Simulation summary

non-crystalline SiO2 with 4.1 surface OH groups per square nanometer, reaction [C4H12NSi]* + CoCp(CO)2 → [C4H12NSi]Co(C5H5)(CO)* + CO (CoCp(CO)2 = dicarbonyl(cyclopentadienyl)cobalt) at a full inhibitor layer of bis(dimethylamino)dimethylsilane (bound by SiMe2(NMe2)2 + H* → SiC4H12N* + C2H7N; 2.1 per nm²), supercell area 1.45 nm², p_gas = 10 Pa by transition-state theory on rev-vdW-DF2//r²SCAN+rVV10 (remark: not checked against measurements; one patch of a glass that a learned potential made; the slab has a lower form; with estimated vibrations) => Arrhenius activation energy of the surface reaction starting from the adsorbed state at 250 °C 2.11 eV, log k (base 10, k in s⁻¹) for the surface reaction from the adsorbed state at 250 °C -7.5, common logarithm of the rate coefficient for the reverse process (per second) at 250 °C 11.6, log10 of the reaction probability per impingement at T = 250 °C -20.0